Calculated properties

crystal, system, method, remark, workfunction [eV]
clean distorted cubic-phase TaN(100), "full inhibitor layer of aniline (bound by aniline → C6H6N* + ½ H2), A = 1.54 nm², θ = 3.9 molecules nm⁻²", r2SCAN+rVV10, its electronic state is in doubt, 2.52
bare Mo(110), "inhibitor layer of 1-hexene (bound by BuCHCH2 → BuCHCH2*), 1.54 nm² cell, 0.7 molecules per nm²", r2SCAN+rVV10, another form of the layer is likelier, 4.15
bare β-Mo2N(001), cell footprint 1.44 nm², r2SCAN+rVV10, r2SCAN+rVV10's magnetism here may be an artefact; the slab has a lower form, 3.79
clean TiN(100), "inhibitor layer of (dimethylamino)dimethyl(octyl)silane (bound by SiMe2(nOct)(NMe2) → SiC12H28N* + ½ H2), A = 1.78 nm², θ = 0.6 molecules nm⁻²", r2SCAN+rVV10, this layer may not form, 2.56
"Ru(0001), with a full layer of H in fcc hollows", "full inhibitor layer of butanethiol (bound by BuSH → C4H9S* + ½ H2), 1.57 nm² cell, 4.4 molecules per nm²", r2SCAN+rVV10, some protons have moved; the full layer is unfavourable at 200 °C and 100 Pa; this layer may not form, 3.00
clean tantalum (110) surface, "inhibitor layer of butanethiol (bound by BuSH → C4H9S* + ½ H2), A = 1.23 nm², θ = 0.8 molecules nm⁻²", r2SCAN+rVV10, -, 4.16
clean rhodium (111) surface, "full inhibitor layer of butanethiol (bound by BuSH → C4H9S* + ½ H2), A = 0.99 nm², θ = 7.0 molecules nm⁻²", r2SCAN+rVV10, -, 3.04
clean copper (100) surface, "full inhibitor layer of butanethiol (bound by BuSH → C4H9S* + ½ H2), A = 1.01 nm², θ = 5.9 molecules nm⁻²", r2SCAN+rVV10, -, 2.62
"O-precovered W(110) (θ = 0.5 ML, threefold hollows, 2×1 structure)", "inhibitor layer of aniline (bound by aniline → C6H6N* + ½ H2), A = 1.70 nm², θ = 0.6 molecules nm⁻²", r2SCAN+rVV10, -, 4.49
bare tetragonal W₂N(001) in the β-Mo₂N structure, "inhibitor layer of (dimethylamino)trimethylsilane (bound by SiMe3(NMe2) → SiC5H14N* + ½ H2), A = 1.46 nm², θ = 0.7 molecules nm⁻²", r2SCAN+rVV10, the slab has a lower form, 3.14